Computed values

compound	functional	remark	energy relative to the Cm structure [meV/atom]
wurtzite SiGe	revPBE	doubtful: it includes the strain energy of another functional's geometry	21.75